Computed values

formula  case  theory  remark  result
Nb-doped Σ3 (112)[1-10] symmetric tilt grain boundary of fcc Rh  substituting on the most compressed Rh site, one solute atom per 0.71 nm²  r2SCAN meta-GGA  this method missed its lab check  E_seg relative to a substitutional site in bulk Rh (negative if bound) 0.11 eV
Cu at the coincidence interface of Rh(111) with N-terminated wurtzite AlN(000-1)  one solute atom per 0.75 nm², matched at 4:3 surface cells, rotated by 30°, AlN strained by -0.1% and -0.1%  r2SCAN meta-GGA  not checked against measurements; an idealized interface, with no sites tried inside the AlN  E_seg,min (from a bulk Rh substitutional site, negative if bound) -0.51 eV